Simulation summary

## initially bare Si(111), with adatoms and rest atoms (2×2), then modified (added H: 1.3 per nm²), recoil ejection of SiH from the surface, kick along the outward normal to the group SiH as a whole, which has 3 Si-Si bonds to the surface and whose Si lies 1.49 Å below the highest atom, 1.54 nm² cell at 0 K, one trajectory after a recoil of 9.114 eV
r2SCAN molecular dynamics results
magnetic moment within the SiH's atomic spheres (at 7.05 fs): 0.00 μB
magnetic moment within the SiH's atomic spheres (at 14.73 fs): 0.00 μB
magnetic moment within the SiH's atomic spheres (at 23.81 fs): 0.17 μB
magnetic moment within the SiH's atomic spheres (at 35.09 fs): 0.00 μB
magnetic moment within the SiH's atomic spheres (at 50.49 fs): 0.23 μB
magnetic moment within the SiH's atomic spheres (at 70.29 fs): 0.30 μB